First-principles data

| Compound | Case | Method | Remark | Intensity-weighted centroid of the harmonic frequencies [cm^-1] |
|---|---|---|---|---|
| Q³ α-cristobalite SiO2(101) surface (4.9 SiOH nm⁻²) | band of the bend of OH bonded to Si (mixed with the motion of the slab's own bonds; 2 modes per cell) at the reacting site after the step O-MoCl4* + BEt3 → O-MoEtCl3* + BEt2Cl (earlier: MoCl5 binds at O-H and loses Cl as HCl), cell covering 1.6 square nanometres | PBEsol | such values missed their lab check in r2SCAN+rVV10; the product may have lower forms; less sure, as it couples to atoms that were held | 857 |